Ga2IBr3 (Cm); HSE06+D3(BJ); hole mass (harmonic mean over directions): 0.890 m_e; shear modulus (Hill average): 7.14 GPa; Young's modulus (Hill average): 17.99 GPa; highest zone-centre vibration of the computed cell: 317.7 cm⁻¹; energy of mixing from GaI2 and GaBr2 in the C2/m structure: 7.964 meV/atom; Poisson's ratio (Hill average): 0.260
Na₂InAsI₆ (No. 146); GGA-PBEsol; hole mass (harmonic mean over directions): 0.139 m_e; shear modulus (Hill average): 5.91 GPa; Young's modulus (Hill average): 15.82 GPa; elastic constant C11: 22.50 GPa; elastic constant C12: 12.01 GPa